Computed values

Formula  Space group  Case  Method  Remark  Result
clean Si0.5Ge0.5(001)-2×1  -  band of the rock of SiH3 bonded to Si (2 modes per cell) at the reacting site after the step Si2H6(g) → Si2H5* + H* (at the two atoms of one dimer (bare Si and bare Si)), 2.5 nm² cell  DFT (PBEsol)  not checked against measurements; the product may have lower forms  infrared intensity (per cell, field normal to the surface) 6.3 km/mol
cubic diamond (carbon)  -  defect pair of Al on a lattice site and Sn on a lattice site, in its lowest form at each charge  r2SCAN meta-GGA  -  relaxation volume (charge +1, Fermi level at the valence band top) 22.7 Å³; relaxation volume (charge +1, Fermi level at the conduction band bottom) 23.5 Å³; slope of the formation energy with tensile biaxial strain in the (001) plane (charge +1, Fermi level at the valence band top) -1140 meV/%; slope of the formation energy with tensile strain under uniaxial stress along [110] (charge +1, Fermi level at the valence band top, minimum over orientations) -707 meV/%; slope of the formation energy with tensile strain under uniaxial stress along [110] (charge +1, Fermi level at the valence band top, maximum over orientations) -418 meV/%
polar orthorhombic (Pca21) ZrO2 with Sn on 6.25% of the cation sites  -  (111) film at -2% biaxial strain, one quasi-random Zr30Sn2O64 cell  r2SCAN+rVV10  -  mean Born effective charge of Sn 4.64 e; mean Born effective charge of Zr 5.36 e; mean Born effective charge of O -2.66 e
O/Mo(110) (2×1), 0.5 ML in threefold hollow sites  -  band of the symmetric N-H stretch of weakly hydrogen-bonded NH2 bonded to two Mo (one mode per cell) at the reacting site after the step NH3 → NH2* + H* (NH3 dissociates at a bond to H), 1.1 nm² cell  DFT (PBEsol)  such values missed their lab check in r2SCAN+rVV10; the product may have lower forms  harmonic wavenumber 3281 cm-1
HF-covered 4H-SiC(11-20) (11.2 HF per nm², starting from the bare surface)  -  1.07 nm² cell  r2SCAN+rVV10  a rebuilt layer, which a real surface needn't reach; from a provisional projection  mean ICOHP of the intact back bonds to Si before the modification (lifted surface C bonded to 2 H of the added atoms) -9.20 eV; mean ICOHP of the intact back bonds to Si after the modification (lifted surface C bonded to 2 H of the added atoms) -7.70 eV
HfZrO4  Pc  Y on Zr's site next to interstitial H, net spin 0 μB at charge 0 and 1 μB at charge -1  HISS  one charge is never the lowest (negative U); the host also self-traps holes; such values missed their lab check  emission width at 0 K (hole capture at charge -1) 0.63 eV
ZB gallium arsenide  -  defect pair of substitutional N on the As site and substitutional Sn on the Ga site, charge 0, C3v symmetry, local vibrational mode: the highest of 2, 2-fold degenerate  RPBE at r2SCAN's lattice  -  harmonic wavenumber (64-site cell, one k-point) 447 cm-1
monoclinic ZrO2  P21/c  Tc on Zr's site, net spin 3 μB at charge 0 and 2 μB at charge -1  r2SCAN meta-GGA  the host also self-traps holes; such barriers missed their lab check, and real ones can be far lower  classical capture barrier from the configuration-coordinate curves (hole capture at charge -1) 2.34 eV; Marcus capture barrier (hole capture at charge -1) 2.43 eV
w-aluminum nitride  -  substitutional Os on the Al site, charge -1, spin 1, about C3v symmetry, nucleus: Os with 4 N at 2.11 to 2.17 Å, part of the defect and with the most spin  DD-PBE0 on HSE06 geometries  -  net spin on the atom (in its Voronoi cell) 1.331 electrons
alpha-quartz SiO2  P3221  Ge on Si's site next to interstitial Cu, charge +2, spin 1/2, about C1 symmetry, nucleus: Cu with 4 O at 1.88 to 2.24 Å, part of the defect and with the most spin  PBEsol on HSE06 geometries  transition-metal guests' couplings missed their lab check; the orbital term is left out, and may be large  axial ⁶³Cu hyperfine coupling b (A∥ = a + 2b) 215 MHz
diffusion of the pair of substitutional Ge and a vacancy on Ru sites along the Σ3 (111)[1-10] symmetric tilt grain boundary in CsCl-type RuAl  -  -  r2SCAN meta-GGA  not checked against measurements  segregation energy from the same defect in bulk RuAl (negative if bound) -1.48 eV
amorphous In-Ga-O with In:Ga = 3:1  -  O atom (bonded to 2 In and 1 Ga; 3.51 Å from the defect) at an O vacancy with one H 3.7 Å away (charge -1; as H on metal; the missing O was bonded to 2 In and 1 Ga; the metals nearest to the vacant site are In at 2.0 Å, In at 2.0 Å, In at 3.4 Å, In at 3.4 Å and In at 3.5 Å)  r2SCAN meta-GGA  not checked against measurements; a learned potential made the glass; metals trap two of the electrons, and in HSE06 such forms are almost never as stable as charge +1; without the cell's charged background, about 0.2 eV higher per unit of positive charge; with the core hole its sign may differ  initial-state O 1s binding-energy shift (relative to its element's mean in the defect-free film) -0.09 eV; initial-state O 1s binding-energy shift (relative to the same atom without the defect) -0.03 eV